DFT results

With r²SCAN+rVV10, we obtain for CsScTeSe (#160) an E$_f$ of -1.7 eV/atom.
Calculations on Pu$_2$O$_2$BrCl (#99) with r²SCAN+rVV10 yield an E$_f$ of -3.0 eV/atom.
Calculations on Ag$_6$AuSb (#2) with DFT-r2SCAN yield an E$_f$ of 0.1 eV/atom.
With DFT-r2SCAN, we obtain for BaAg$_6$In$_{12}$ (#166) an E$_f$ of -0.1 eV/atom.